Calculated properties

HSE06, as a correction to r2SCAN+rVV10 run on Li4Ho3ScTe8 (#166), (01-12) surface (remark: 4f levels left out) finished: E_vac − E_VBM (HSE06) = 5.03 eV, electron affinity (EA) from the HSE06 hybrid functional = 3.67 eV
HSE06, as a correction to r2SCAN+rVV10 run on K2CuP (#63), (1 0 0) surface finished: E_vac − E_VBM (HSE06) = 1.77 eV, EA (HSE06, most stable surface) = -0.11 eV
HSE06, as a correction to r2SCAN+rVV10 run on wurtzite AlAs, (10-10) surface, against: CdTe finished: E_vac − E_VBM (HSE06) = 5.73 eV, electron affinity (EA) from the HSE06 hybrid functional = 3.34 eV [measured: AlAs (F-43m): ionisation energy = 6 eV, electron affinity = 3.5 eV (approximate value)]
HSE06, as a correction to r2SCAN+rVV10 run on Mg10ZnO10(OH)F (R-3m), (0001) surface, against: CdTe finished: E_vac − E_VBM (HSE06) = 8.59 eV, electron affinity (EA) from the HSE06 hybrid functional = 3.48 eV
HSE06, as a correction to r2SCAN+rVV10 run on CuCl2 (Pnnm), (110) surface finished: E_vac − E_VBM (HSE06) = 8.29 eV, EA (HSE06, most stable surface) = 5.41 eV
HSE06, as a correction to r2SCAN+rVV10 run on PbTiGe4O12 (#162), (10-12) surface finished: E_vac − E_VBM (HSE06) = 8.93 eV, EA (HSE06, most stable surface) = 6.06 eV
HSE06, as a correction to r2SCAN+rVV10 run on Cd(OH)Cl (#164), (0001) surface finished: E_vac − E_VBM (HSE06) = 8.87 eV, EA (HSE06, most stable surface) = 5.36 eV
HSE06, as a correction to r2SCAN+rVV10 run on Ba2CdTeO6 (#87), (1 0 1) surface, against: water (remark: about 1.7 eV more on a face of like energy) finished: E_vac − E_VBM (HSE06) = 5.41 eV, electron affinity (EA) from the HSE06 hybrid functional = 2.39 eV
HSE06, as a correction to r2SCAN+rVV10 run on RbBa3Hf3O8F3 (#129), (0 0 1) surface, against: CdTe finished: E_vac − E_VBM (HSE06) = 4.27 eV, electron affinity (EA) from the HSE06 hybrid functional = -0.78 eV
HSE06, as a correction to r2SCAN+rVV10 run on LiAgF6 (#148), (01-12) surface finished: E_vac − E_VBM (HSE06) = 11.72 eV
HSE06, as a correction to r2SCAN+rVV10 run on GeSi17C18 (#8), (0 1 0) surface finished: E_vac − E_VBM (HSE06) = 6.33 eV, electron affinity (EA) from the HSE06 hybrid functional = 3.13 eV
HSE06, as a correction to r2SCAN+rVV10 run on Cu2SiS3 (#36), (1 0 0) surface finished: E_vac − E_VBM (HSE06) = 5.69 eV, EA (HSE06, most stable surface) = 3.30 eV
HSE06, as a correction to r2SCAN+rVV10 run on CsPrTeBr2 (Pnma), (101) surface, against: GaAs (remark: 4f levels left out) finished: E_vac − E_VBM (HSE06) = 5.58 eV, electron affinity (EA) from the HSE06 hybrid functional = 2.88 eV
HSE06, as a correction to r2SCAN+rVV10 run on YBiO4 (#125), (1 1 1) surface (remark: a learned potential puts a cut that couldn't be used 0.09 J/m² lower) finished: E_vac − E_VBM (HSE06) = 8.23 eV, EA (HSE06, most stable surface) = 5.63 eV
HSE06, as a correction to r2SCAN+rVV10 run on RbW2O4F5 (#13), (0 0 1) surface finished: E_vac − E_VBM (HSE06) = 10.24 eV, EA (HSE06, most stable surface) = 5.78 eV
HSE06, with the vacuum from r2SCAN+rVV10 run on Ag2Nb2MoO8F2 (#39), (0 1 0) surface finished: E_vac − E_VBM (HSE06) = 9.34 eV, EA (HSE06, most stable surface) = 6.72 eV